First-principles data

r2SCAN+rVV10 run on hydroxylated, reconstructed SrO-terminated (001) surface of tetragonal SrTiO3, with OH bridging two Sr and lattice OH, after adsorbing 3.3 HCl per nm², 1.21 nm² slab cell (remark: a rebuilt layer, which a real surface needn't reach; from a provisional projection) finished: initial-state average ICOHP of the back bonds to O left unbroken, for surface Sr that gains 1 added Cl neighbours = -0.72 eV, mean ICOHP of remaining strontium–oxygen back bonds after the modification at surface Sr attached to 1 added Cl = -0.73 eV
r2SCAN+rVV10 run on originally bare (0001) face of alpha-Al2O3 with 5.1 oxygen atoms removed per square nanometer and 2 Br put in place of each, 1.37 nm² slab cell (remark: a rebuilt layer, which a real surface needn't reach; from a provisional projection) finished: initial-state average ICOHP of the back bonds to O left unbroken, for surface Al that gains 1 added Br neighbours = -5.41 eV
r2SCAN+rVV10 run on initially pristine α-quartz SiO2(0001) siloxane surface in which 7.0 oxygen atoms per nm² have each been exchanged for 2 Cl, 1.44 nm² slab cell (remark: a rebuilt layer, which a real surface needn't reach; from a provisional projection) finished: ⟨ICOHP⟩ of intact Si–O back bonds before modification (lifted surface Si bearing 3 added Cl) = -9.07 eV, mean ICOHP of unbroken Si–O backbonds after surface modification (lifted surface Si bound to 3 added Cl) = -8.36 eV
r2SCAN+rVV10 run on initially bare amorphous InGaZnO4 surface at an adsorbed HCl coverage of 6.0 nm⁻², 1.16 nm² slab cell (remark: a rebuilt layer, which a real surface needn't reach; from a provisional projection; one patch of a glass that a learned potential made) finished: initial-state average ICOHP of the back bonds to O left unbroken, for surface Zn that gains 1 added Cl neighbours = -1.80 eV, mean ICOHP of remaining zinc–oxygen back bonds after the modification at surface Zn attached to 1 added Cl = -1.84 eV